First-principles data

Calculations on BaCoF5 (P212121) with r²SCAN+U yield a V/N of 14.1 Å³/atom.
With r2SCAN, we obtain for Pd4Zn3In (R-3m) a Vzz(In) of -1.47 ×10²¹ V/m², an asymmetry parameter η of the In EFG tensor of 0.00, a size of the In NMR quadrupolar coupling CQ of 27.5 MHz and a highest-frequency In NQR line of 4.58 MHz.
Calculations on VW3Mo2 (Cmmm) with r2SCAN yield a V 3d PDOS per atom integrated over occupied states of 3.9, an EF-referenced center of mass of the occupied V 3d partial DOS of -1.77 eV, a W 5d PDOS per atom integrated over occupied states of 4.9, an EF-referenced center of mass of the occupied W 5d partial DOS of -2.90 eV, a Mo 4d PDOS per atom integrated over occupied states of 5.2 and an EF-referenced center of mass of the occupied Mo 4d partial DOS of -2.90 eV.
Calculations on Li3MnU2Se6 (C2/m) with r2SCAN yield a V/N of 22.9 Å³/atom.
Calculations on Li8Sb2Po (Immm) with r2SCAN yield a Vzz(Sb) of -4.31 ×10²¹ V/m², an asymmetry parameter η of the Sb EFG tensor of 0.83, a size of the Sb NMR quadrupolar coupling CQ of 56.5 MHz, a highest-frequency Sb NQR line of 15.4 MHz, a Vzz(Po) of -14.8 ×10²¹ V/m² and an asymmetry parameter η of the Po EFG tensor of 0.85.
With r2SCAN, we obtain for Sc2Ti4Ga3C3 (C2/c) a DOS at EF of 0.33 per eV per atom.
With r2SCAN, we obtain for W2RuB2 (Immm) a B–B nearest-neighbor distance of 1.78 Å, a minimum Ru–B interatomic distance of 2.17 Å and a minimum W–B interatomic distance of 2.31 Å.
Calculations on RbSrUO4 (I4mm) with r²SCAN+U shifted to the HSE06 gap yield a RI (long-wavelength limit) of 1.87, an optical permittivity ε_opt of 3.51, a n at 589 nm of 1.91, an optical anisotropy Δn in the long-wavelength limit of 0.090, a 589 nm birefringence of 0.093 and an Abbe number of 37.